[RPBE] tetragonal MoSi2, (110) surface plane: activation barrier E_a for dissociating gaseous NH3 on the surface, calculated with the RPBE functional = 0.92 eV, ΔE‡(NH3* dissociation, RPBE) = 1.61 eV, RPBE transition-state energy for NH3 dissociation = 0.92 eV, RPBE molecular adsorption energy of NH3 = -0.70 eV, RPBE dissociative adsorption energy of NH3 (adjacent fragments) = 0.35 eV
[RPBE] Ba3NiCu2 [C2/m], (001) surface plane: activation barrier E_a for dissociating gaseous NH3 on the surface, calculated with the RPBE functional = 0.83 eV, ΔE‡(NH3* dissociation, RPBE) = 1.19 eV, RPBE transition-state energy for NH3 dissociation = 0.83 eV, RPBE molecular adsorption energy of NH3 = -0.37 eV, RPBE dissociative adsorption energy of NH3 (adjacent fragments) = -0.95 eV
[RPBE] LaNi3CuZn [P2/m], (001) surface plane: activation barrier E_a for dissociating gaseous NH3 on the surface, calculated with the RPBE functional = 0.40 eV, ΔE‡(NH3* dissociation, RPBE) = 0.86 eV, RPBE transition-state energy for NH3 dissociation = 0.40 eV, RPBE molecular adsorption energy of NH3 = -0.46 eV, RPBE dissociative adsorption energy of NH3 (adjacent fragments) = -1.26 eV